Calculated properties

We ran LAK on r2SCAN geometries on an In atom (bonded to 5 O; 3.56 Å from the defect) at an O vacancy (charge +2; the missing O was bonded to 2 In and 1 Ga; nearest metals In at 2.0 Å, Ga at 2.1 Å, Ga at 2.5 Å, In at 2.7 Å and Ga at 3.3 Å) in amorphous InGaZnO4 quenched at 3 K/ps (remark: such values missed their lab check, which had only other elements; a learned potential made the glass) and found that its ¹¹⁵In quadrupolar coupling constant C_Q is -295 MHz. We ran HSE06 hybrid DFT on Bi_Ga in monoclinic Ga2O3 (6-fold O-coordinated Ga site, mean distance 2.00 Å, total magnetic moment 1 μB for q = +1 and 0 μB for q = 0) (remark: the host also self-traps holes; such barriers missed their lab check, and real ones can be far lower) and found that its classical thermal barrier for hole capture from the 1D configuration-coordinate model, starting charge state 0 is 0.41 eV and its nonradiative hole capture barrier in the Marcus approximation, charge state 0 before capture is 0.32 eV. We ran r2SCAN with a full core hole on an O atom (neighbours Ga at 1.88 Å (which has 4 O), Ga at 2.01 Å (5 O), In at 2.16 Å (5 O), In at 2.45 Å (5 O); 1.63 Å from the defect) at an O vacancy (charge +2; the missing O was bonded to 2 In and 1 Ga; nearest metals In at 2.1 Å, Ga at 2.2 Å, In at 2.5 Å, In at 2.9 Å and In at 3.1 Å) in amorphous In-Ga oxide (In:Ga = 1:2) (remark: such values missed their lab check; a learned potential made the glass; includes a lasting rearrangement of the glass) and found that its O K-edge NEXAFS onset shift referenced to the same atom without the defect is 0.48 eV and its O K-edge XANES centroid shift (same atom, with defect minus without) is -0.19 eV. When Mn_i in zinc-blende Si0.5Ge0.5 (an ordered alloy, charge +1, spin 2, about C3v symmetry, nucleus: Ge with 4 Si at 2.40 to 2.46 Å and 1 Mn at 2.81 Å, 2.81 Å from the atom with the most spin, mean of 3 alike) is calculated with r2SCAN on HSE06 geometries (remark: the isotropic part lacks core polarization), the ⁷³Ge Fermi contact hyperfine interaction is -2.71 MHz and the anisotropic ⁷³Ge hyperfine coupling constant b (A∥ = a + 2b) is -0.77 MHz.